First-principles data

Within LAK, L21 AlZrNi$_2$ (remark: not checked against measurements; the lattice has imaginary phonons at 295 K in one or more functionals) is found to have a G/A (ballistic) across (001) of 0.685 ×10¹⁵ S/m², a G/A (ballistic) across (110) of 0.767 ×10¹⁵ S/m², a G/A (ballistic) across (111) of 0.827 ×10¹⁵ S/m² and an orientation-averaged ballistic conductance per unit area of 0.771 ×10¹⁵ S/m².
the Al(N,N'-dimethylacetamidinate)(C$_2$H$_5$)$_2$ fragment on Al/Ir-terminated IrAl(110) (Me-amd: N,N'-dimethylacetamidinate) was studied in rev-vdW-DF2, where its ZPE change on adsorption equals 0.09 eV, its q$_{Bader}$(ads) equals 0.19 e, its Δφ on adsorption at 1.79 nm² per adsorbate equals -1.04 eV and its top harmonic vibrational frequency of the adsorbed species equals 3086 cm⁻¹.
the process CHBr$_2$(g) + e⁻ → CHBr(g) + Br⁺(g) + 2e⁻ was studied in r2SCAN-D4//ωB97X-D3(BJ) (remark: not checked against measurements; a ground state's spin is unsure), where its thermochemical reaction threshold ΔE(0 K) equals 14.97 eV.
Within RPBE//rev-vdW-DF2, H$_2$ on the Co/Si-terminated (110) surface of CoSi$_2$ (remark: the same calculation in rev-vdW-DF2 missed its lab check) is found to have an E$_{ads}$ (negative if bound) of -0.22 eV.
The band of the antisymmetric Ga-O stretch of OH bonded to two Ga (mixed with the skeletal bend at OH bonded to two Ga; Ga-O stretch of OH bonded to Ga; 8 modes per cell) on hydroxylated β-Ga2O3(010), with 5.8 terminal OH and 5.8 bridging OH per nm² (1.4 nm² cell) was studied in r2SCAN+rVV10 (remark: not checked against measurements; noisy force constants; less sure, as it couples to atoms that were held), where its infrared intensity per cell for polarization perpendicular to the surface equals 16 km/mol.
Within DD-PBE0 on HSE06 geometries, the $\mathrm{F_{C}}$–$\mathrm{v_{C}}$ pair in 4H-SiC (4H polytype, charge +2, spin 1/2, on the quasi-cubic site of C and the quasi-cubic site of C, about C1 symmetry, nucleus: Si with 4 C at 1.88 to 1.89 Å, 6.26 Å from the atom with the most spin) is found to have a spin density integrated over the atom's Voronoi cell of 0.014 electrons.
gaseous CCl2BrI (name: bromodichloroiodomethane) was studied in B2GP-PLYP-D3(BJ)//ωB97X-D3(BJ) (remark: not checked against measurements; spin-contaminated), where its VDE (anion) equals 2.91 eV.
Within r2SCAN ΔSCF, an O atom (neighbours In at 2.12 Å (which has 5 O), In at 2.14 Å (5 O), In at 2.16 Å (6 O), In at 2.34 Å (7 O)) in amorphous oxide of In and Ga in the atomic ratio 3:1 (quenched sample no. 1, free of defects) (remark: not checked against measurements; a learned potential made the glass) is found to have an oxygen 1s core-level binding energy minus its mean value in the film without defects of -0.18 eV.
Within DFT (r2SCAN), an O atom (bonded to 2 Ga and 1 Zn; 3.02 Å from the defect) at an O vacancy holding one H (charge +1; as H on metal; the missing O was bonded to 3 Ga; nearest metals Ga at 1.8 Å, Ga at 2.3 Å, Ga at 2.8 Å, Ga at 3.0 Å and Ga at 3.1 Å) in amorphous In-Ga-Zn-O (In:Ga:Zn = 1:4:1) (remark: such values missed their lab check; a learned potential made the glass) is found to have a NQCC C_Q for ¹⁷O of 5.12 MHz and an EFG tensor asymmetry of 0.72.
wurtzite AlN with Sc on 16.7% of the cation sites (stress-free, one quasi-random Al40Sc8N48 cell) was studied in r2SCAN+rVV10, where its mean in-plane Born effective charge of Al (plane normal to c) equals 2.58 e, its Z*$_{33}$(Al), mean, with axis 3 along c equals 2.72 e, its mean in-plane Born effective charge of Sc (plane normal to c) equals 2.96 e, its Z*$_{33}$(Sc), mean, with axis 3 along c equals 3.23 e, its mean in-plane Born effective charge of N (plane normal to c) equals -2.64 e and its Z*$_{33}$(N), mean, with axis 3 along c equals -2.80 e.
Within LAK + Boltzmann transport with a constant relaxation time, Sn$_2$Cu$_2$Y (P4/nmm, #129) (after r2SCAN structural relaxation) (remark: the same calculation in r2SCAN missed its lab check on Hall coefficients for a constant mean free path) is found to have an ordinary low-field Hall coefficient R$_H$ for B ∥ a at 295 K (negative for electrons) of 2.13 ×10⁻¹⁰ m³/C, a low-field ordinary R$_H$ (295 K, H ∥ c) of 1.36 ×10⁻¹⁰ m³/C and an ordinary Hall coefficient R$_0$ in the weak-field limit at 295 K, averaged over directions (negative for electron-like carriers) of 1.87 ×10⁻¹⁰ m³/C.
Within HSE06+rVV10 on r2SCAN+rVV10 geometries, one Ta atom on free-standing monolayer h-BN with a four-atom hole (one N and its three neighbours) whose 6 rim atoms each carry one H (remark: the same calculation in r2SCAN+rVV10 missed its lab check; a lower state that displaces an atom of the sheet isn't counted) is found to have an E$_b$ at the lowest-energy site, relative to the free atom (positive = bound) of 0.97 eV and an energy relative to an adatom on the pristine sheet at its deepest site of -0.28 eV.
Within DFT (r2SCAN), $\mathrm{Mg_{i}}$ diffusion in zinc-blende Si$_{0.5}$Ge$_{0.5}$ (F$\bar{4}$3m, #216) (an ordered alloy, path: the lowest for long-range travel, charge +2) (remark: not checked against measurements) is found to have a lowest eigenvalue of the saddle-point elastic dipole tensor relative to the orientation-averaged ground state (positive for lattice expansion) of -1.3 eV, a middle principal value of the elastic dipole difference between the transition state and the orientational average of the ground state, positive for expansion of 4.7 eV and a largest principal value of the saddle-point elastic dipole tensor relative to the orientationally averaged ground-state dipole tensor (positive for lattice expansion) of 4.7 eV.
Within ωB97M-V//ωB97X-D3(BJ), the gas-phase dissociative electron attachment e⁻ + SnMe(OMe) → Sn(OMe) + CH3⁻ (remark: not checked against measurements) is found to have a thermochemical reaction threshold ΔE(0 K) of 2.44 eV.
Within PBE0-D3(BJ)//ωB97X-D3(BJ), electron-impact ion-pair formation from gas-phase AlFCl giving AlF⁺ and Cl⁻ (remark: not checked against measurements) is found to have a thermochemical reaction threshold ΔE(0 K) of 9.07 eV.
An O atom (bonded to 1 In and 2 Zn at 1.97 to 2.09 Å) in amorphous In-Ga-Zn oxide (In:Ga:Zn = 5:1:6) (defect-free, quenched sample 3) was studied in HSE06 on r2SCAN geometries (remark: such values missed their lab check; a learned potential made the glass; the sign means little, as η is near 1), where its NQCC C_Q for ¹⁷O equals 2.66 MHz.
an isolated pair of neutral Rh and Ba atoms (lowest electronic state found, spin-unrestricted) was studied in scalar-relativistic r2SCAN, where its ⟨S²⟩ value at R = 0.35 Å equals 0.75, its ⟨S²⟩ value at R = 0.4 Å equals 0.75, its ⟨S²⟩ value at R = 0.45 Å equals 0.75, its ⟨S²⟩ value at R = 0.5 Å equals 0.75, its ⟨S²⟩ value at R = 0.6 Å equals 3.76 and its ⟨S²⟩ value at R = 0.7 Å equals 3.76.
Within transition-state theory on optB88-vdW//r2SCAN+rVV10, the reaction HfCl4 → HfCl3* + Cl* on fluorine-functionalized amorphous Al$_2$O$_3$ at a coverage of 7.2 F/nm² (in-plane cell area 1.11 nm², pressure of the gas 10 Pa) (remark: r2SCAN+rVV10 missed its lab check on sticking probabilities; an unconfirmed saddle; one patch of a glass that a learned potential made; the slab has a lower form; with estimated vibrations) is found to have a base-10 logarithm of the reverse rate coefficient in s⁻¹ at 250 °C of 8.0.
The reaction Si-H + H2 → Si-H + H2 of one molecule with one Si-H bond in amorphous SiN:H network in which H makes up 20% of the atoms (Si$_{44}$N$_{62}$H$_{26}$ cell) (one 1.47 Å bond chosen for a low-energy final state, first coordination shell 1 H + 3 N around the attacked Si and 1 Si around the leaving H) was studied in r2SCAN+rVV10 (remark: this method missed its lab check on reaction energies; the glass is a bond-switching model; an exchange, so it measures only a rearrangement of the glass), where its Gibbs energy of reaction Δ$_r$G (25 °C, by-product as a free gas, all partial pressures 1 bar) equals 0.00 eV, its Gibbs energy of reaction Δ$_r$G (400 °C, by-product as a free gas, all partial pressures 1 bar) equals 0.00 eV and its Gibbs energy of reaction Δ$_r$G (900 °C, by-product as a free gas, all partial pressures 1 bar) equals 0.00 eV.
Within PBEsol + non-self-consistent spin-orbit coupling on rescaled r2SCAN geometries, a self-supporting film (orientation (111), thickness 1.1 nm) of Rh (Fm$\bar{3}$m, #225) (5 ML thick) (remark: functionals differ widely on its moments) is found to have a density of states at the Fermi level of 1.57 states/(eV atom).
polar orthorhombic (Pca21) Hf0.5Zr0.5O2 with Mg on 6.25% of the cation sites and compensating vacancies on 3.12% of the O sites (stress-free, one quasi-random Hf15Zr15Mg2O62 cell, single domain, axis 1 the long one and 3 along the polarization as counted from fluorite) was studied in DFT (LDA) (remark: not checked against measurements), where its stiffness coefficient C11 equals 362 GPa, its stiffness coefficient C22 equals 389 GPa, its stiffness coefficient C33 equals 394 GPa, its stiffness coefficient C23 equals 138 GPa, its stiffness coefficient C13 equals 121 GPa and its stiffness coefficient C12 equals 154 GPa.
solid Cu3(C5HF6N2)3 (C5HF6N2 has SMILES FC(F)(F)c1cc(C(F)(F)F)[n-]n1) (crystalline molecular solid, P$\bar{1}$ symmetry, primitive-cell Z = 2) was studied in rev-vdW-DF2, where its D$_{calc}$ equals 2.384 g/cc and its lowest optical phonon frequency ω$_{opt}$(Γ) equals 15 cm⁻¹.
adsorbed CNH$_2$ on Mo(321) was studied in RPBE//rev-vdW-DF2 (remark: the same calculation in rev-vdW-DF2 missed its lab check), where its ΔE$_{form}$ with CH$_4$, NH$_3$ and H$_2$ gases as the energy reference equals 1.19 eV.
Bi at the coincidence interface of Cu(111) with Al-terminated α-Al2O3(0001) (one solute atom per 0.72 nm², matched at 13:4 surface cells, rotated by 13.9°, Al2O3 strained by -4.2% and -4.2%) was studied in DFT (r2SCAN) (remark: this method missed its lab check; an idealized interface, with no sites tried inside the Al2O3; the cell's two interfaces act on each other across the thin layer; the fracture surfaces are metastable), where its ΔW$_{sep}$ per solute atom (Rice-Wang), solute on the Cu fracture surface, negative for embrittlement equals -2.02 eV and its change in work of separation per area for cleavage that leaves the solute on copper equals -0.45 J/m2.
An O atom (bonded to 4 In at 2.10 to 2.30 Å) in amorphous-phase In$_2$O$_3$ (quenched sample no. 4, free of defects) was studied in r2SCAN with semicore states (remark: such values missed their lab check; a learned potential made the glass), where its NQCC C_Q for ¹⁷O equals 2.13 MHz.
Interstitial Os in diamond cubic Si (Fd-3m) (in its lowest form at each charge) was studied in DFT (r2SCAN), where its relaxation volume in charge state +2 with the Fermi level at the valence band maximum equals 2.4 Å3, its relaxation volume for q = +2, E$_F$ at the CBM equals -3.2 Å3, its change in formation energy per unit tensile biaxial strain in the (001) plane for charge state +2 with the Fermi level at the valence band maximum equals -18 meV/% and its formation energy change per unit tensile strain under [110] uniaxial stress, q = +2, E$_F$ at the valence band maximum equals -9 meV/%.
The $\mathrm{As_{Si}}$–$\mathrm{F_{O}}$ pair in α-quartz SiO$_2$ (P3$_2$21, #154) (charge +1, spin 1/2, about C1 symmetry, nucleus: O with 1 Si at 1.67 Å and 1 As at 1.71 Å, 1.71 Å from the atom with the most spin) was studied in hybrid DFT (HSE06) (remark: this charge is never the stable one), where its smallest-magnitude principal value of the ¹⁷O hyperfine tensor equals 2.27 MHz, its principal component of A(¹⁷O) with the second-largest magnitude equals 3.01 MHz, its ¹⁷O HFC principal value A$_{ii}$ (greatest in magnitude) equals -85.4 MHz and its core spin-polarisation contribution to A$_{iso}$(¹⁷O) equals 23.6 MHz.
Within PBE0-D3(BJ), gaseous NiCl2(NMe3) is found to have a molecular dipole of 5.99 D, a HOMO energy, E$_{HOMO}$ of -7.66 eV, a theoretical ΔE$_{HOMO}$-LUMO of 4.55 eV, a ZPVE of 330.8 kJ/mol, a standard-state entropy at 298 K of 433 J/(mol K) and an ω of the strongest IR band (harmonic) of 3031 cm⁻¹.
Within transition-state theory on r2SCAN+rVV10, HfCl4 adsorbed on a full inhibitor layer of ethanol (bound by EtOH → C2H5O* + ½ H2; 6.7 per nm²) on clean (110) surface of tungsten (simulation cell cross-section 1.48 nm²) (remark: not checked against measurements; with estimated vibrations) is found to have a log10 of the molecular desorption rate constant in s⁻¹ at 150 °C of 12.8.
The reaction HfI3* + F* → Hf vacancy + HfFI3(g) at a top Hf atom (originally bonded to 6 F) on HfF4(100) (1.52 nm² cell) was studied in RPBE//r2SCAN+rVV10 (remark: not checked against measurements), where its desorption energy of the etching product equals -0.99 eV.
An O atom (neighbours Ga at 1.84 Å (which has 4 O), Zn at 1.96 Å (4 O), Zn at 2.05 Å (4 O); 5.2 Å from the defect) at an O vacancy (charge +1; the missing O was bonded to 3 Ga; nearest metals Ga at 1.5 Å, Ga at 2.2 Å, Ga at 2.6 Å, Zn at 3.3 Å and Ga at 3.3 Å) in amorphous oxide of Ga and Zn in the atomic ratio 2:1 was studied in DFT (r2SCAN) (remark: a learned potential made the glass; this form is never the stable one in HSE06), where its s-projected atomic spin population (PAW sphere) equals 0.008 electrons and its α minus β p-electron population in the atom's PAW sphere equals 0.057 electrons.
Within one-shot HSE06 on r2SCAN+rVV10 orbitals and geometries, a freestanding ZrO$_2$ membrane with (111) faces and 5 cation layers, derived from the polar oIII polymorph (Pca2_1) (polar along c, each face carrying 4 H$_2$O per 46 Å² surface cell) (remark: the same calculation in r2SCAN+rVV10 missed its lab check; includes the effect of the field from its faces' net charge) is found to have a reaction energy per H$_2$O taken up by the bare film (negative if exothermic) of -0.965 eV.